With PBEsol ΔSCF on r2SCAN geometries, we obtain for the B-Ga pair (B(Ga)–Gaᵢ) in wurtzite gallium nitride (charge +1, atom: N with 1 B at 1.27 Å and 3 Ga at 2.05 to 2.08 Å, 1.3 Å from the defect) (remark: such values missed their lab check) a N 1s core-level shift relative to the perfect crystal of 1.37 eV.